Computed values

Task: estimate the PBE result for rhombohedral ordered Hf0.4Zr0.6O2 (R-3m) (ε_[0001] = -2%, uniaxial).
Answer: cell volume per atom 11.0 A^3/atom

Task: estimate the PET-OMat-S (machine-learned potential) result for trigonal ordered In0.5Ga0.5As (P3m1) (biaxially strained by -1% in the (10-10) plane).
Answer: strain energy 1.655 meV atom⁻¹ and mean in-plane normal stress in the tension-positive convention -1.038 GPa

Task: estimate the HSE06@PBE result for cubic ordered Mg0.75Zn0.25O (Pm-3m) (+2.4% [001]/[110] shear strain).
Answer: computed VBM–CBM gap 4.00 eV

Q: What does EAM (force field) give for tetragonal AlFe2W (I4/mmm) (remark: doubtful)?
A: The cell volume per atom is 13.6 A^3/atom.

Task: estimate the SevenNet-0 (machine-learned potential) result for La4InSnGe4 (P4/m).
Answer: G_VRH 16.85 GPa, Hill-averaged Young's modulus 46.06 GPa, C11 69.72 GPa, C12 50.29 GPa, C13 49.54 GPa and C33 83.77 GPa

Task: estimate the PBEsol result for tetragonal KMgN2Sc (P-4m2) (ε_[001] = +1.6%, uniaxial).
Answer: cell volume per atom 19.1 A^3/atom

Q: What does r2SCAN give for orthorhombic Ge9Pb (Imm2)?
A: The cell volume per atom is 24.4 A^3/atom.

Q: What does r2SCAN give for hexagonal O6Sc3Ti (P-62m)?
A: The net spin moment is 0.08 μB/atom.

Task: estimate the vdW-DF2 result for hcp Zn.
Answer: electronic density of states near the Fermi level (within about 0.2 eV) 0.236 states/eV per atom, avg. Fermi velocity v_F 12.61 10⁵ m/s, intraband plasma frequency ω_p (isotropic average) 9.042 eV, intraband plasma frequency ω_p (E ∥ ab) 8.642 eV, intraband plasma frequency ω_p (E ∥ c) 9.792 eV and direction-averaged ρλ 8.696 10⁻¹⁶ Ω m²
Experimentally, it has a plasma energy of 10 eV and a plasma energy of 10.01 eV.

Q: What does PBE+D3 give for orthorhombic MgSiN2 (Pna21) (+2% biaxial strain in the (010) plane)?
A: The electron effective mass is 0.34 m_0.

Task: estimate the GFN1-xTB (tight binding) result for CuPt-ordered GaP0.5As0.5 (biaxially strained by +2.25% in the (0001) plane).
Answer: strain energy 9.135 meV atom⁻¹ and mean in-plane normal stress in the tension-positive convention 2.740 GPa

Q: What does rev-vdW-DF2 give for trigonal Ag5Al5Cu2 (P3m1) (+3% [1-100]/[11-20] shear strain) (remark: doubtful)?
A: The electronic density of states near the Fermi level (within about 0.4 eV) is 0.337 states/eV per atom and the strain energy is 0.124 meV atom⁻¹.

Q: What does PBE give for orthorhombic MoTa (Cmmm)?
A: The cell volume per atom is 16.9 A^3/atom.

Task: estimate the PBE result for orthorhombic Al3AsSb2 (Imm2).
Answer: bulk modulus K 54 GPa

Q: What does HSE06 give for a sheet of Zr2PtSe6?
A: The computed E_g (direct) is 1.552 eV.

Q: What does PET-MAD-S 1.6 (machine-learned potential) give for Ti6Ni16Ge7 (Fm-3m) (+3.6% biaxial strain in the (110) plane)?
A: The strain energy is 28.35 meV atom⁻¹ and the mean in-plane normal stress in the tension-positive convention is 9.596 GPa.